DFT results

According to vdW-DF-cx, a neutral silver-on-zinc antisite defect in LaAg<sub>2</sub>Zn (space group R-3m) (32-atom supercell, referenced to the pure elements) (remark: doubtful: it includes the strain energy of another functional's geometry) has a formation energy of 0.15 eV.